With r2SCAN ΔSCF on r2SCAN+rVV10 geometries, we obtain for a C atom (bonded to 2 H, C and Al; C-C 1.53 Å, C-Al 1.98 Å) of intact adsorbed AlEt3 on α-cristobalite SiO2(101) with 2.4 OSiMe3 and 2.4 OH per nm² (coverage 0.61 per nm²) (remark: not checked against measurements; one of several forms of this termination) a C 1s BE shift from C bound to 2 H, C and Al in gas-phase TEAl of -1.48 eV, an initial-state part of the C 1s shift (relative to C bonded to 2 H, C and Al in gaseous AlEt3) of -0.56 eV and a final-state (screening) part of the C 1s shift (relative to C bonded to 2 H, C and Al in gaseous AlEt3) of -0.92 eV.